Calculated properties

[LDA] Zn₃Mg₂SeTe₄ (#44): effective mass of electrons = 0.12 m₀
[rev-vdW-DF2] Si₃GeO₈ (#148): effective mass of electrons = 0.37 m₀